Calculated properties

Calculations on an O atom (neighbours Zn at 1.99 Å (which has 4 O), In at 2.04 Å (4 O), In at 2.10 Å (5 O); 2.31 Å from the defect) at an O vacancy (charge +2; the missing O was bonded to 2 In, 1 Ga and 1 Zn; nearest metals In at 2.3 Å, Zn at 2.4 Å, In at 2.4 Å, Ga at 2.7 Å and Zn at 3.2 Å) in melt-quenched amorphous InGaZnO₄ (quench rate 3 K/ps) (broadening = 1 eV, energy calibrated to expt. ZnO peak) with LAK with a full core hole on r²SCAN geometries (remark: not checked against measurements; a learned potential made the glass) yield an O K-edge XANES peak height (absolute cross section, peak 1 of 5) of 0.30 Mb, an O K-edge absorption cross section at the 2nd of 5 peaks of 1.02 Mb, an O K-edge NEXAFS cross section at the 3rd of 5 maxima of 0.79 Mb, a peak absorption cross section σ_peak at the oxygen K edge (4th peak out of 5) of 0.40 Mb and a peak absorption cross section σ_peak at the oxygen K edge (5th peak out of 5) of 0.37 Mb. With r²SCAN + harmonic transition-state theory, we obtain for an O vacancy near the interface of SiO₂ on the ±c polar faces of 4H-SiC (3.5 Å into the amorphous SiO2 from interface 1, the Si face, (0001), of 4H-SiC against SiO2, total charge 0, reaction: Si-Si + a free H atom → Si• + H-Si, or a bridge of H) (remark: one path at one site in one model; the products have a lower arrangement; only H's modes are counted; no tunnelling; not checked against measurements) a reverse H/D kinetic isotope effect at 125 °C of 3.9 and a reverse H/D kinetic isotope effect at 400 °C of 2.2. With rev-vdW-DF2, we obtain for WOCl₄ adsorbed on the I-precovered (5.6 nm⁻²), Si-terminated (112) surface of tetragonal WSi₂ (slab area 1.24 × 10⁻¹⁴ cm² per cell) (remark: this method missed its lab check on clean surfaces; the surface itself rearranges; the layer rearranges into a higher form than its reference, and a lower one may exist; an adsorbed state may be short-lived; the layer has a lower arrangement that the search missed; may include a further rebuilding of the surface; the clean surface was searched harder than the layer; it binds differently on the clean surface) an adsorption energy relative to that on the clean surface (positive = destabilized) of 1.61 eV. Calculations on Ga on In's site next to Ga on In's site in bixbyite In2O3 [Ia-3] (charge +1, spin 1/2, on the In site with 6 O at a mean 2.18 Å and the In site with 6 O at a mean 2.19 Å, about C1 symmetry, nucleus: In with 6 O at 2.12 to 2.31 Å, 2.31 Å from the atom with the most spin) with PBEsol on HSE06 geometries (remark: the isotropic part lacks core polarization) yield a Fermi contact hyperfine parameter a of ¹¹⁵In of -54.4 MHz and an axial component of the ¹¹⁵In hyperfine tensor, (A∥ − a_iso)/2 of -2.14 MHz. With PBEsol on r²SCAN geometries, we obtain for amorphous Ta₂N with one added Ge atom (largest-void insertion with ionic relaxation, mean of the per-site values) (remark: not checked against measurements; a learned potential made the glass; the glass settled further at some sites) a dissolution energy relative to bulk Ge of -0.59 eV. With r²SCAN molecular dynamics, we obtain for one impact of a neutral 25 eV Ar atom on F- and NH-bearing β-Si₃N₄(0001) (6.0 and 6.0 per nm² respectively) (target at 0 K, bombarded at normal incidence, line of incidence 0.15 Å from H (0.7 Å above the surface) and 0.52 Å from N (0.2 Å deep), depth zero at the highest host atom, negative on the vacuum side) (remark: one trajectory, not a mean) a slab kinetic energy at 1.2 fs of 0.00 eV, a slab kinetic energy at 7.1 fs of 0.00 eV, a slab kinetic energy at 13 fs of 0.03 eV, a slab kinetic energy at 19 fs of 1.29 eV, a slab kinetic energy at 26.7 fs of 4.53 eV and a slab kinetic energy at 27.6 fs of 5.25 eV. Calculations on an In atom (with a share of the trapped electrons; neighbours O at 2.12, 2.19, 2.24 and 2.45 Å; nearest metal Zn at 2.67 Å; 4.18 Å from the defect) at interstitial H (charge -1; as a hydroxyl; nearest metals Ga at 2.3 Å, In at 2.8 Å, In at 2.8 Å, In at 2.9 Å and Ga at 2.9 Å) in amorphous mixed oxide of indium, gallium and zinc in the atomic proportions 2:3:1 with HSE06 ΔSCF on r²SCAN geometries (remark: not checked against measurements; a learned potential made the glass; metals trap two of the electrons, and in HSE06 such forms are almost never as stable as charge +1; includes a lasting rearrangement of the glass; without the cell's charged background, about 0.2 eV higher per unit of positive charge) yield an In 3d binding energy relative to the average for indium in the defect-free film of -0.04 eV. Calculations on substitutional In on the Si site with added H near the Si₃N₄/Si(001) interface (at a depth of 3.9 Å in the Si from interface 1) with r2SCAN meta-GGA (remark: one site in one model; shallow levels aren't counted) yield an equilibrium charge state for any Fermi level position in the Si gap of 0.00 e.